Computed values

formula & case & functional & remark & result \\
\hline
In-Zn-O in the amorphous phase (In:Zn at. ratio 1:1) & O atom (bonded to 2 In and 2 Zn at 2.00 to 2.29 Å), melt-quench model no. 4, without defects & LAK on r2SCAN geometries & such values missed their lab check; a learned potential made the glass & ¹⁷O QCC (C_Q) -2.47 MHz \\
a-Ta$_2$O$_5$ with a surface OH coverage of 4.7 per nm² & reaction O-H* + Ru(dmpd)2 → O-Ru(dmpd)* + Hdmpd (Ru(dmpd)2 = bis(2,4-dimethylpentadienyl)ruthenium), surface cell area 1.27 nm² & optB88-vdW//r2SCAN+rVV10 & not checked against measurements; one patch of a glass that a learned potential made; the slab has a lower form & reaction energy from the separated reactants to the separated products -0.04 eV \\
H-terminated Ge(100)-(2×1) with one H per dimer atom & reaction Ge-H* + InMe3 → Ge-InMe2* + CH4 (ligand exchange on a hydrogen-ended surface), 1.28 nm² supercell & HSE06-D3(BJ)//r2SCAN+rVV10 & not checked against measurements & adsorption energy before reaction, E(adsorbed) − E(separated) -0.69 eV; reaction energy from separated reactants to separated products -1.64 eV; energy change from separated reactants to products still adsorbed on the surface -1.80 eV; desorption energy of the gas-phase product 0.16 eV \\
ZrO$_2$, tetragonal, S.G. P42/nmc, cation sites 6.25% La and 6.25% Ta & zero pressure, one Zr$_{28}$La$_2$Ta$_2$O$_{64}$ SQS & GGA-PBEsol & not checked against measurements & smallest pseudocubic lattice constant 5.098 Å; length of the middle pseudocubic axis 5.115 Å; largest pseudocubic lattice parameter 5.207 Å \\